Relaxed structures from a DFT study of the etch step (*N)3Si(NH2) + HF(g) → (*N)2SiF(NH2) + *NH (HF breaking the Si-N back bond, with a neighbouring group of the surface as the proton's relay) on amorphous Si3N4 with 4.3 NH2 and 4.3 NH per nm²

They can include metastable forms, forms that only their symmetry keeps from distorting, and reference structures, such as a clean host or a free molecule. Many lattices were held, and may come from another functional. Learned potentials proposed many of the starting structures, and made any amorphous part.

A slab (1 F, 29 H, 46 N and 31 Si atoms), relaxed in r2SCAN+rVV10 with the first 39 atoms held:
107
Lattice="10.7284 0 0 0.5929 10.8538 0 0 0 22.5" pbc="T T F"
H 2.188 4.547 6
H 5.754 2.33 6.18
H 10.494 4.261 6.169
H 3.997 7.335 6.398
H 6.981 8.052 6.418
H 3.483 2.948 6.589
H 6.258 10.457 6.727
H 5.228 4.859 6.786
Si 1.007 4.577 6.898
H 1.956 8.568 7.009
H 10.335 1.802 7.179
N 3.734 6.919 7.282
Si 5.192 1.868 7.478
N 3.711 2.662 7.536
N 8.811 6.255 7.483
H 2.967 10.382 7.474
N 5.474 0.144 7.553
H 8.732 0.884 7.606
H 11.187 8.916 7.608
N 0.959 6.191 7.706
Si 7.428 7.49 7.714
N 8.138 0.096 7.828
Si 4.791 5.75 7.882
Si 2.231 7.385 7.867
N 10.335 8.554 8.019
N 1.193 3.546 8.275
Si 10.277 6.88 8.401
N 3.258 10.443 8.433
Si 10.619 2.415 8.501
N 6.178 6.616 8.522
Si 6.697 0.455 8.707
N 6.376 2.136 8.839
Si 2.889 3.427 8.774
Si 9.291 9.658 8.783
Si 8.696 4.95 8.914
N 7.897 8.588 8.904
N 9.094 3.269 8.985
N 3.942 4.813 9.137
N 2.371 7.853 9.543
Si 2.265 0.797 9.611
N 0.544 1.136 9.55
Si 3.48 9.261 9.634
Si 7.493 3.037 9.835
N 9.806 5.952 9.788
N 7.27 4.743 9.884
N 3.077 2.262 9.997
N 4.978 8.646 10.017
Si 6.639 8.919 10.036
Si 6.424 6.205 10.219
N 7.1 10.535 10.338
N 9.644 10.542 10.307
Si 3.918 5.094 10.822
N 3.414 10.564 10.809
Si 10.539 0.255 10.882
Si 1.96 7.064 11.112
N 7.019 7.601 11.096
N 5.004 6.282 11.235
N 2.295 5.334 11.293
N 7.797 2.486 11.471
Si 10 5.758 11.462
Si 8.422 10.349 11.499
Si 3.66 2.453 11.615
N 4.651 3.79 11.587
Si 4.72 7.938 11.626
N 0.963 9.667 11.591
N 11.097 7.053 11.754
N 10.488 4.12 11.881
N 3.04 7.987 12.149
N 4.735 1.264 12.231
Si 9.447 2.732 12.235
N 10.52 1.348 12.25
N 8.942 8.881 12.348
Si 4.374 10.7 12.255
Si 1.432 4.261 12.41
Si 10.618 8.578 12.411
H 5.097 4.032 12.468
N 8.686 6.037 12.494
Si 6.435 1.791 12.557
N 2.238 2.72 12.585
Si 7.892 7.527 12.559
N 5.277 9.279 12.608
Si 2.133 9.355 12.829
N 7.392 0.412 12.889
Si 1.311 1.401 13.231
H 8.534 5.472 13.341
N 2.939 10.817 13.315
H 5.47 9.06 13.58
H 7.824 10.673 13.693
N 6.185 2.834 13.875
N 0.842 8.82 13.864
N 9.079 2.851 14.002
N 1.343 4.875 14.025
N 7.031 7.525 14.05
H 6.735 3.635 14.204
H 0.634 5.578 14.195
H 8.445 2.09 14.256
H 5.321 2.729 14.386
H 8.622 3.771 14.386
H 2.216 5.193 14.433
H 9.98 2.634 14.496
H 7.127 6.628 14.536
H 0.936 8.138 14.604
H 7.248 8.269 14.7
N 0.825 1.831 14.839
F 7.844 4.867 14.791
H 1.366 2.585 15.248
H 0.746 1.057 15.486

A slab (28 H, 46 N and 31 Si atoms), relaxed in r2SCAN+rVV10 with the first 39 atoms held:
105
Lattice="10.7284 0 0 0.5929 10.8538 0 0 0 22.5" pbc="T T F"
H 2.188 4.547 6
H 5.754 2.33 6.18
H 10.494 4.261 6.169
H 3.997 7.335 6.398
H 6.981 8.052 6.418
H 3.483 2.948 6.589
H 6.258 10.457 6.727
H 5.228 4.859 6.786
Si 1.007 4.577 6.898
H 1.956 8.568 7.009
H 10.335 1.802 7.179
N 3.734 6.919 7.282
Si 5.192 1.868 7.478
N 3.711 2.662 7.536
N 8.811 6.255 7.483
H 2.967 10.382 7.474
N 5.474 0.144 7.553
H 8.732 0.884 7.606
H 11.187 8.916 7.608
N 0.959 6.191 7.706
Si 7.428 7.49 7.714
N 8.138 0.096 7.828
Si 4.791 5.75 7.882
Si 2.231 7.385 7.867
N 10.335 8.554 8.019
N 1.193 3.546 8.275
Si 10.277 6.88 8.401
N 3.258 10.443 8.433
Si 10.619 2.415 8.501
N 6.178 6.616 8.522
Si 6.697 0.455 8.707
N 6.376 2.136 8.839
Si 2.889 3.427 8.774
Si 9.291 9.658 8.783
Si 8.696 4.95 8.914
N 7.897 8.588 8.904
N 9.094 3.269 8.985
N 3.942 4.813 9.137
N 2.371 7.853 9.543
Si 2.262 0.795 9.617
N 0.541 1.135 9.557
Si 3.484 9.262 9.63
Si 7.498 3.028 9.839
N 9.796 5.969 9.783
N 7.276 4.741 9.897
N 3.079 2.26 9.997
N 4.978 8.626 9.996
Si 6.637 8.919 10.038
Si 6.423 6.199 10.214
N 7.103 10.531 10.344
N 9.649 10.52 10.315
Si 3.924 5.089 10.826
N 3.424 10.56 10.812
Si 10.532 0.266 10.898
Si 1.965 7.061 11.102
N 7.032 7.59 11.098
N 5.012 6.282 11.249
N 2.3 5.335 11.284
Si 10.029 5.745 11.438
N 7.795 2.454 11.458
Si 8.428 10.335 11.508
Si 3.655 2.447 11.624
N 4.642 3.786 11.598
Si 4.701 7.944 11.612
N 0.965 9.674 11.607
N 10.508 4.111 11.787
N 11.108 7.045 11.754
N 3.035 7.985 12.143
N 4.739 1.268 12.251
N 10.502 1.355 12.264
Si 9.446 2.755 12.274
Si 4.374 10.704 12.27
Si 1.427 4.233 12.365
Si 10.638 8.569 12.418
N 8.961 8.857 12.369
Si 6.457 1.769 12.546
H 5.119 3.999 12.472
N 8.738 6.032 12.524
Si 7.916 7.511 12.54
N 2.22 2.701 12.577
N 5.259 9.275 12.587
Si 2.14 9.356 12.838
N 7.391 0.382 12.896
H 8.494 5.294 13.174
Si 1.281 1.389 13.266
N 2.938 10.815 13.326
H 5.776 9.122 13.447
H 7.903 10.679 13.736
N 6.23 2.896 13.819
N 9.085 3.185 13.924
N 0.859 8.791 13.87
N 1.296 4.842 13.996
N 7.023 7.633 14.028
H 0.927 5.786 14.051
H 7.069 3.317 14.207
H 6.356 6.89 14.213
H 9.849 3.744 14.297
H 8.981 2.377 14.532
H 5.52 2.692 14.507
H 2.164 4.812 14.52
H 0.964 8.123 14.62
H 7.615 7.735 14.843
N 0.86 1.675 14.905
H 0.808 2.638 15.209
H 1.395 1.125 15.563

A slab (1 F, 29 H, 46 N and 31 Si atoms), relaxed in r2SCAN+rVV10 with the first 39 atoms held:
107
Lattice="10.7284 0 0 0.5929 10.8538 0 0 0 22.5" pbc="T T F"
H 2.188 4.547 6
H 5.754 2.33 6.18
H 10.494 4.261 6.169
H 3.997 7.335 6.398
H 6.981 8.052 6.418
H 3.483 2.948 6.589
H 6.258 10.457 6.727
H 5.228 4.859 6.786
Si 1.007 4.577 6.898
H 1.956 8.568 7.009
H 10.335 1.802 7.179
N 3.734 6.919 7.282
Si 5.192 1.868 7.478
N 3.711 2.662 7.536
N 8.811 6.255 7.483
H 2.967 10.382 7.474
N 5.474 0.144 7.553
H 8.732 0.884 7.606
H 11.187 8.916 7.608
N 0.959 6.191 7.706
Si 7.428 7.49 7.714
N 8.138 0.096 7.828
Si 4.791 5.75 7.882
Si 2.231 7.385 7.867
N 10.335 8.554 8.019
N 1.193 3.546 8.275
Si 10.277 6.88 8.401
N 3.258 10.443 8.433
Si 10.619 2.415 8.501
N 6.178 6.616 8.522
Si 6.697 0.455 8.707
N 6.376 2.136 8.839
Si 2.889 3.427 8.774
Si 9.291 9.658 8.783
Si 8.696 4.95 8.914
N 7.897 8.588 8.904
N 9.094 3.269 8.985
N 3.942 4.813 9.137
N 2.371 7.853 9.543
Si 2.264 0.797 9.612
N 0.542 1.137 9.556
Si 3.481 9.261 9.633
Si 7.492 3.037 9.834
N 9.807 5.952 9.791
N 7.269 4.742 9.881
N 3.075 2.264 10
N 4.978 8.643 10.018
Si 6.639 8.916 10.036
Si 6.424 6.204 10.219
N 7.098 10.534 10.338
N 9.64 10.538 10.307
Si 3.913 5.098 10.822
N 3.414 10.562 10.807
Si 10.532 0.251 10.881
Si 1.956 7.07 11.105
N 7.025 7.598 11.092
N 5.005 6.283 11.233
N 2.285 5.343 11.27
N 7.794 2.488 11.47
Si 10.009 5.75 11.466
Si 8.418 10.348 11.501
Si 3.652 2.452 11.622
N 4.632 3.796 11.604
Si 4.716 7.936 11.628
N 0.962 9.665 11.591
N 11.099 7.054 11.763
N 10.505 4.112 11.877
N 3.036 7.988 12.147
N 4.733 1.264 12.23
Si 9.445 2.743 12.226
N 10.497 1.339 12.257
Si 4.377 10.698 12.251
Si 1.464 4.274 12.411
Si 10.614 8.579 12.415
N 8.939 8.881 12.352
H 5.053 4.051 12.493
N 8.683 6.027 12.488
Si 6.432 1.794 12.559
N 2.219 2.702 12.584
Si 7.893 7.521 12.556
N 5.278 9.276 12.606
Si 2.135 9.355 12.829
N 7.391 0.415 12.89
Si 1.293 1.385 13.207
N 2.943 10.816 13.31
H 8.572 5.49 13.355
H 5.473 9.058 13.578
H 7.815 10.675 13.691
N 6.177 2.818 13.891
N 0.839 8.834 13.867
N 9.065 2.898 13.989
N 1.605 5.016 13.953
H 1.395 6.006 13.994
N 7.033 7.525 14.046
H 6.71 3.63 14.213
H 8.467 2.119 14.272
H 5.287 2.744 14.36
H 8.565 3.824 14.375
H 9.967 2.76 14.487
H 7.103 6.626 14.531
H 0.913 8.197 14.647
H 7.262 8.263 14.699
N 0.805 1.818 14.825
H 1.214 4.543 14.757
F 7.838 4.866 14.82
H 0.347 1.048 15.308
H 1.602 2.089 15.393

A slab (1 F, 29 H, 46 N and 31 Si atoms), relaxed in r2SCAN+rVV10 with the first 39 atoms held:
107
Lattice="10.7284 0 0 0.5929 10.8538 0 0 0 22.5" pbc="T T F"
H 2.188 4.547 6
H 5.754 2.33 6.18
H 10.494 4.261 6.169
H 3.997 7.335 6.398
H 6.981 8.052 6.418
H 3.483 2.948 6.589
H 6.258 10.457 6.727
H 5.228 4.859 6.786
Si 1.007 4.577 6.898
H 1.956 8.568 7.009
H 10.335 1.802 7.179
N 3.734 6.919 7.282
Si 5.192 1.868 7.478
N 3.711 2.662 7.536
N 8.811 6.255 7.483
H 2.967 10.382 7.474
N 5.474 0.144 7.553
H 8.732 0.884 7.606
H 11.187 8.916 7.608
N 0.959 6.191 7.706
Si 7.428 7.49 7.714
N 8.138 0.096 7.828
Si 4.791 5.75 7.882
Si 2.231 7.385 7.867
N 10.335 8.554 8.019
N 1.193 3.546 8.275
Si 10.277 6.88 8.401
N 3.258 10.443 8.433
Si 10.619 2.415 8.501
N 6.178 6.616 8.522
Si 6.697 0.455 8.707
N 6.376 2.136 8.839
Si 2.889 3.427 8.774
Si 9.291 9.658 8.783
Si 8.696 4.95 8.914
N 7.897 8.588 8.904
N 9.094 3.269 8.985
N 3.942 4.813 9.137
N 2.371 7.853 9.543
Si 2.258 0.793 9.618
N 0.536 1.139 9.566
Si 3.485 9.262 9.63
Si 7.494 3.031 9.842
N 9.807 5.959 9.789
N 7.274 4.743 9.891
N 3.08 2.259 9.994
N 4.978 8.629 9.999
Si 6.637 8.916 10.039
Si 6.422 6.202 10.215
N 7.098 10.53 10.341
N 9.638 10.516 10.319
Si 3.923 5.098 10.819
N 3.417 10.557 10.81
Si 10.516 0.268 10.901
Si 1.959 7.078 11.1
N 7.036 7.588 11.096
N 5.007 6.29 11.238
N 2.294 5.351 11.26
N 7.784 2.468 11.463
Si 10.033 5.752 11.454
Si 8.414 10.332 11.515
Si 3.663 2.448 11.613
N 4.638 3.799 11.611
Si 4.694 7.946 11.616
N 0.955 9.682 11.615
N 10.527 4.12 11.847
N 11.109 7.056 11.768
N 3.026 7.996 12.143
N 4.736 1.265 12.232
N 10.476 1.361 12.271
Si 9.416 2.771 12.288
Si 1.464 4.246 12.342
Si 4.372 10.705 12.263
Si 10.625 8.578 12.431
N 8.946 8.856 12.386
H 4.938 4.105 12.535
N 8.732 6.028 12.524
Si 6.439 1.78 12.558
N 2.226 2.699 12.566
Si 7.9 7.5 12.553
N 5.256 9.278 12.588
Si 2.137 9.37 12.842
N 7.375 0.39 12.892
Si 1.267 1.405 13.221
H 8.57 5.303 13.219
N 2.934 10.838 13.316
H 5.753 9.117 13.46
H 7.88 10.696 13.737
N 6.206 2.79 13.918
N 8.985 3.228 13.904
N 1.665 4.993 13.937
N 0.852 8.819 13.88
H 1.263 5.926 13.99
N 6.97 7.588 14.015
H 6.784 3.603 14.074
H 6.246 6.886 14.145
H 3.165 5.106 14.189
H 5.269 2.939 14.264
F 4.168 5.13 14.332
H 8.399 2.572 14.411
H 9.826 3.368 14.457
H 1.283 4.419 14.686
H 0.95 8.18 14.656
N 0.792 1.881 14.82
H 7.521 7.637 14.863
H 10.74 1.344 15.182
H 1.555 1.796 15.484

A slab (28 H, 46 N and 31 Si atoms), relaxed in r2SCAN+rVV10 with the first 39 atoms held:
105
Lattice="10.7284 0 0 0.5929 10.8538 0 0 0 22.5" pbc="T T F"
H 2.188 4.547 6
H 5.754 2.33 6.18
H 10.494 4.261 6.169
H 3.997 7.335 6.398
H 6.981 8.052 6.418
H 3.483 2.948 6.589
H 6.258 10.457 6.727
H 5.228 4.859 6.786
Si 1.007 4.577 6.898
H 1.956 8.568 7.009
H 10.335 1.802 7.179
N 3.734 6.919 7.282
Si 5.192 1.868 7.478
N 3.711 2.662 7.536
N 8.811 6.255 7.483
H 2.967 10.382 7.474
N 5.474 0.144 7.553
H 8.732 0.884 7.606
H 11.187 8.916 7.608
N 0.959 6.191 7.706
Si 7.428 7.49 7.714
N 8.138 0.096 7.828
Si 4.791 5.75 7.882
Si 2.231 7.385 7.867
N 10.335 8.554 8.019
N 1.193 3.546 8.275
Si 10.277 6.88 8.401
N 3.258 10.443 8.433
Si 10.619 2.415 8.501
N 6.178 6.616 8.522
Si 6.697 0.455 8.707
N 6.376 2.136 8.839
Si 2.889 3.427 8.774
Si 9.291 9.658 8.783
Si 8.696 4.95 8.914
N 7.897 8.588 8.904
N 9.094 3.269 8.985
N 3.942 4.813 9.137
N 2.371 7.853 9.543
Si 2.26 0.794 9.617
N 0.538 1.137 9.562
Si 3.485 9.261 9.628
Si 7.495 3.03 9.838
N 9.804 5.96 9.788
N 7.273 4.741 9.891
N 3.076 2.26 9.996
N 4.979 8.625 9.997
Si 6.638 8.917 10.039
Si 6.423 6.2 10.215
N 7.1 10.53 10.343
N 9.642 10.52 10.315
Si 3.916 5.099 10.822
N 3.424 10.557 10.808
Si 10.522 0.268 10.897
Si 1.961 7.07 11.101
N 7.037 7.589 11.097
N 5.011 6.284 11.249
N 2.291 5.347 11.264
N 7.786 2.46 11.459
Si 10.04 5.742 11.45
Si 8.422 10.337 11.51
Si 3.652 2.447 11.62
N 4.631 3.792 11.594
Si 4.697 7.945 11.613
N 0.963 9.682 11.608
N 10.531 4.113 11.833
N 11.108 7.056 11.759
N 3.031 7.995 12.141
N 4.739 1.268 12.238
N 10.477 1.355 12.269
Si 9.433 2.775 12.277
Si 4.376 10.705 12.262
Si 1.471 4.263 12.396
Si 10.634 8.577 12.42
N 8.956 8.861 12.374
Si 6.446 1.773 12.543
H 5.078 4.031 12.473
N 8.727 6.021 12.513
Si 7.918 7.505 12.54
N 2.223 2.693 12.578
N 5.26 9.276 12.586
Si 2.141 9.368 12.837
N 7.383 0.388 12.897
Si 1.267 1.399 13.223
H 8.586 5.318 13.231
N 2.941 10.832 13.315
H 5.774 9.12 13.448
H 7.854 10.672 13.723
N 6.193 2.842 13.852
N 8.999 3.205 13.907
N 0.855 8.817 13.875
N 1.626 4.981 13.952
N 7.029 7.635 14.03
H 1.324 5.94 14.059
H 6.886 3.496 14.181
H 6.362 6.897 14.23
H 8.532 2.457 14.412
H 5.33 2.826 14.371
H 9.847 3.415 14.428
H 0.957 8.154 14.63
H 1.361 4.415 14.748
N 0.781 1.832 14.83
H 7.616 7.764 14.845
H 10.732 1.277 15.171
H 1.541 1.731 15.495
